| Compound | System | Functional | Remark | O 1s binding energy (referenced to the vacuum level of the adsorbate-free surface, calibrated to one measured line) [eV] | O 1s BE shift from the substrate signal [eV] |
|---|---|---|---|---|---|
| amorphous InGaZnO4 with 6.9 OH per nm² | surface O atom (bonded to Ga and In, and to Hf of the adsorbate; 0.4 Å below the adsorbate-free surface's top heavy atom) beside reacted Hf(NEtMe)4 (turned into C12H33HfN4 (with H from the slab, on Ga and O)), coverage 0.43 per nm² | HSE06 ΔSCF on r2SCAN+rVV10 geometries | its lab check passed, but had no case like this; one small patch, and a learned potential made the glass; the surface is metastable, as it has a lower form; other products may be lower | 534.54 | 0.00 |